crystal & system & functional & remark & d(O–O) [angstrom] & highest local vibrational mode frequency of the defect (harmonic, frozen host) [cm^-1] & ⟨q_Bader⟩ of those O atoms [e] \\
\hline
interstitial O in amorphous In-Ga-Zn oxide (In:Ga:Zn = 3:2:1) & charge 0, as a peroxide ion, with O bonded to In at 2.12 Å, In at 2.18 Å, and O bonded to In at 2.19 Å, In at 2.25 Å & r2SCAN & a learned potential made the glass & 1.470 & 902 & -0.70 \\
interstitial O in amorphous In-Ga-Zn oxide (In:Ga:Zn = 3:1:1) & charge 0, as a peroxide ion, with O bonded to In at 2.16 Å, In at 2.19 Å, and O bonded to In at 2.16 Å, In at 2.19 Å, Zn at 2.48 Å & r2SCAN & a learned potential made the glass & 1.464 & 896 & -0.71 \\
interstitial O in amorphous In-Ga-Zn oxide (In:Ga:Zn = 1:4:1) & charge 0, as a peroxide ion, with O bonded to Zn at 1.96 Å, Ga at 2.08 Å, and O bonded to Ga at 1.88 Å, Zn at 2.08 Å & r2SCAN & a learned potential made the glass & 1.499 & 841 & -0.71 \\
self-trapped holes (peroxide, charge state +2) in amorphous In-Ga-O (In:Ga = 1:2) & charge +2, as a peroxide ion, with O bonded to In at 2.22 Å, In at 2.32 Å, and O bonded to Ga at 2.13 Å, In at 2.15 Å, In at 2.53 Å & r2SCAN & a learned potential made the glass & 1.474 & 883 & -0.71 \\